First-principles data

r²SCAN+rVV10 run on BeZnSi₂N₄ [I-4, No. 82], (101) facet (remark: may be polar) finished: surface energy γ = 3.25 J/m2
r²SCAN+rVV10 run on C4S6 [P21/c], (10-1) surface finished: surface energy γ = 0.17 J/m2
r2SCAN run on Sr₃In₂P₄O₁₆ [P2₁/c, No. 14], (102) facet finished: surface energy γ = 0.91 J/m2
r2SCAN run on Zr₈Mg [Cmcm, No. 63], (001) facet finished: surface energy γ = 1.59 J/m2
PBEsol run on AgCu₄Zr [F-43m, No. 216], (211) facet finished: surface energy γ = 1.95 J/m2
r²SCAN+rVV10 run on TiBiO₃Br [C2/m, No. 12], (001) facet finished: surface energy γ = 0.18 J/m2
r2SCAN run on Zr5Se2S4 [C2/m], (131) surface finished: surface energy γ = 0.58 J/m2
r²SCAN+rVV10 run on AlSr₂NaP₃ [C2/m, No. 12], (110) facet (remark: may be polar) finished: surface energy γ = 0.87 J/m2
r2SCAN run on Zr2GaSi [Amm2], (110) surface finished: surface energy γ = 1.75 J/m2
r2SCAN run on Fe3Ni3Pt2 [Pmmm], (001) surface finished: surface energy γ = 2.46 J/m2
r2SCAN run on Ir₃Ru₄ [R-3m, No. 166], (10-11) facet finished: surface energy γ = 2.87 J/m2
r2SCAN run on Bi₇CoAl₈B₁₆O₄₈ [C2, No. 5], (100) facet (remark: perhaps lowered by a distortion) finished: surface energy γ = 0.93 J/m2
r2SCAN run on LiNi2O4 [Imma], (110) surface finished: surface energy γ = 1.06 J/m2
r2SCAN run on Ti3Nb13 [Amm2], (211) surface finished: surface energy γ = 2.27 J/m2
r²SCAN+rVV10 run on ordered Hg₀.₂₅Cd₀.₇₅S [P-43m, No. 215], (210) facet finished: surface energy γ = 0.58 J/m2
r2SCAN run on CdSc₂Ge₂ [P4/mbm, No. 127], (211) facet finished: surface energy γ = 1.10 J/m2
r2SCAN run on Sn₂GaLa₅ [I4/mcm, No. 140], (411) facet (remark: perhaps lowered by a distortion) finished: surface energy γ = 0.85 J/m2
r2SCAN run on Cu₃Zr₄ [I4/mmm, No. 139], (001) facet finished: surface energy γ = 1.81 J/m2
r2SCAN run on NaCl-type cesium fluoride, (100) facet finished: surface energy γ = 0.15 J/m2
r²SCAN+rVV10 run on RhLuGe [Pnma, No. 62], (100) facet finished: surface energy γ = 2.01 J/m2
r2SCAN run on Ga₃In₂₈SbO₄₈ [P-1, No. 2], (-111) facet finished: surface energy γ = 0.93 J/m2
r2SCAN run on Pd₁₃Fe₃ [Amm2, No. 38], (111) facet finished: surface energy γ = 1.55 J/m2
r2SCAN run on Zn₂CdSe₃ [Cc, No. 9], (33-1) facet finished: surface energy γ = 0.40 J/m2
r²SCAN+U+rVV10 run on alpha-bismuth ferrite, (10-14) facet finished: surface energy γ = 1.25 J/m2